DFT results

(100) 180° domain wall in orthorhombic Pca21 HfO2, with the tetragonal pattern reversed and the polar layers in register, at +2% biaxial strain across the polar axis | HSE06 on r2SCAN+rVV10 geometries (remark: not checked against measurements) | computed energy gap (of a single domain, on the supercell's k-mesh): 6.10 eV | computed energy gap (with the walls, on the supercell's k-mesh): 5.94 eV | VBM energy measured from the VBM of a single domain: 0.03 eV | conduction band edge energy referenced to the single-domain conduction band edge: -0.12 eV
gas-phase reaction Te(NEt2)2 → Te(NHEt)(NEt2) + C2H4 | CCSD(T)//PBE0-D3(BJ) (remark: not checked against measurements) | enthalpy of reaction at 298 K: 74.8 kJ mol⁻¹
(110)-oriented Mo with a (2×1) superstructure of O in threefold hollows (one O per two surface Mo atoms), reaction Ru(dmbd)(CO)3 → C9H9O3Ru* + H* (by C-H scission, on the surface's metal atoms; Ru(dmbd)(CO)3 = tricarbonyl(2,3-dimethylbutadiene)ruthenium), 1.12 nm² supercell, gas pressure 10 Pa | transition-state theory on optB88-vdW//r2SCAN+rVV10 (remark: r2SCAN+rVV10 missed its lab check on sticking probabilities; assumes that the H is carried off; includes a rearrangement of the surface; with estimated vibrations) | log10 of the site-normalized net reaction rate in s⁻¹ at 150 °C, with competing channels neglected: -8.0 | log10 of the site-normalized net reaction rate in s⁻¹ at 250 °C, with competing channels neglected: -4.0 | log10 of the site-normalized net reaction rate in s⁻¹ at 350 °C, with competing channels neglected: -2.8 | log10 of the site-normalized net reaction rate in s⁻¹ at 450 °C, with competing channels neglected: -2.9
W(110) (clean) vs. a-HfO2 (6.7 OH nm⁻²), initial uptake of tetrakis(dimethylamido)hafnium after the inhibitor iodoethane (100 Pa; a full layer wherever it stays), precursor partial pressure 10 Pa | transition-state theory on optB88-vdW//r2SCAN+rVV10 (no better than guessing on published processes) (remark: r2SCAN+rVV10 missed its lab check on sticking probabilities; first steps on ideal surfaces, not a film's selectivity; one patch of a glass that a learned potential made; this approach missed its lab check on selectivity; uptake on HfO2 may be too high; uptake on W(110) may be too high) | log10 of the W(110)/HfO2 uptake rate ratio at 250 °C: -12.0